{"formula": "carbon (C)", "sg": "Fd-3m, No. 227", "case": "ordered alloy with N on 1 of 16 C sites, electrically neutral R3m cell of C₁₅N, shear loading along [11-2] on (111), fully relaxed apart from the imposed shear", "xc": "r2SCAN meta-GGA", "remark": "the cell distorts with no load, and only one orientation of that was followed", "separation of the carbon–nitrogen neighbours most extended by the load when sheared to 0% strain [angstrom]": 1.474, "separation of the carbon–nitrogen neighbours most extended by the load when sheared to 1.4% strain [angstrom]": 1.480, "separation of the carbon–nitrogen neighbours most extended by the load when sheared to 3.5% strain [angstrom]": 1.490, "separation of the carbon–nitrogen neighbours most extended by the load when sheared to 5.2% strain [angstrom]": 1.499, "separation of the carbon–nitrogen neighbours most extended by the load when sheared to 6.1% strain [angstrom]": 1.505, "separation of the carbon–nitrogen neighbours most extended by the load when sheared to 7% strain [angstrom]": 1.510}